Calculated properties

Ba₅P₄(001) (Cmce), film 12.5 angstroms in thickness
functional: HSE12s
IP: 2.20 eV